chromium dioxide, (001) film, with a thickness of about 7 Å; r²SCAN+rVV10; net moment: 0.7 μB per atom
CsKF2 (P4/mmm, no. 123), (1 1 0) surface plane, 5.8 Å thick film; RPBE; ionization potential: 5.0 eV
Pt3Cd (Pm-3m), (111) surface, 6.9 Å film; r²SCAN; density of states within about 0.2 eV of the Fermi level: 0.927 states/eV per atom
Ti2MnCo (P4/mmm, no. 123); GGA-PBE (remark: without LO-TO splitting); top optical phonon: 348 cm⁻¹